First-principles data

According to r2SCAN, orthorhombic Pt₆TaTi₅ (space group Cmmm, orthorhombic) has a mean atomic volume of 15.4 Å³ per atom.
According to r2SCAN, orthorhombic Ir₂Y₇Te₂ (space group Imm2, orthorhombic) (+1.5% equibiaxial strain in (010)) has a mean atomic volume of 27.5 Å³ per atom.
At the PBEsol level, trigonal NiCo₂RuGe₂ (space group P3m1, trigonal) (remark: without LO-TO splitting) shows a highest Γ-point phonon frequency of 280 cm^-1.
According to rev-vdW-DF2, tetragonal CSe₂ (carbon diselenide) (space group P4₂/mnm, tetragonal) has a me* of 1.24 m_0.
At the PBEsol level, Ta3MgN (space group Cmcm) shows a bulk modulus B of 184 GPa.
According to PBEsol, orthorhombic AlGaInN₃ (space group Pmm2, orthorhombic) (Pmm2-type order, 20% pairs of dissimilar atoms) has a total energy minus that of the Pmm2 configuration in which 60% of pairs are unlike of 4.471 meV atom⁻¹.
At the r2SCAN level, triclinic ordered Ag₂Si₀.₅Ge₀.₅S₃ (space group P1, triclinic) (-1% strain applied along the [100] axis) shows a mean atomic volume of 21.6 Å³ per atom.
According to r2SCAN, Zn7S2Se2Te3 (space group R3m) has a me* of 0.15 m_0.
At the r²SCAN+D3(BJ) level, triclinic C₈H₇IO₂Ru (space group P1̄, triclinic) shows a ΔEf of -0.29 eV/atom.
According to r2SCAN, tetragonal AlHgZr₂ (space group P4/mmm, tetragonal) has a bulk modulus B of 109 GPa.
According to PBEsol, orthorhombic nickel germanide (space group Pnma, orthorhombic) (+2% equibiaxial strain in (001)) (remark: doubtful) has a ΔE vs. the undeformed cell of 7.644 meV atom⁻¹.
According to PBEsol, rhombohedral HfTi₂CrN₄ (space group R3m, rhombohedral) (at 6 GPa) has a density of states within about 0.2 eV of the Fermi energy of 0.322 states/eV per atom, a spin polarization near EF of -22.24 % and a maximum local spin moment of 2.057 μB.